Formula; Symmetry; Case; Method; Remark; Result
Cd3Ti; Fm-3m, cubic; at 8 GPa; optB88-vdW; doubtful; density of states within about 0.2 eV of the Fermi level 0.707 states/eV per atom
EuAg5; P6/mmm; -1% biaxial strain in the (0001) plane; DFT-PBE; doubtful; "density of states within about 0.2 eV of the Fermi level 0.872 states/eV per atom; spin polarisation near the Fermi level 56.55 %"